V₃Mo₅ (space group P4/mmm) by r2SCAN meta-GGA => N(E) within ~0.2 eV of EF 0.559 states/eV per atom
BeCdGe2As4 (space group I-4), +1% uniaxial strain along [001] by HSE06 hybrid DFT => mean lateral strain ε_lat -0.306 %